First-principles data

compound  case  method  remark  oxygen-17 quadrupolar coupling C_Q [MHz]
amorphous InGaZnO4 of low density (4.75 g/cm³)  O atom (bonded to 1 In, 1 Ga and 2 Zn at 1.90 to 2.17 Å), defect-free, quenched sample 1  r²SCAN with semicore states  such values missed their lab check; a learned potential made the glass  2.19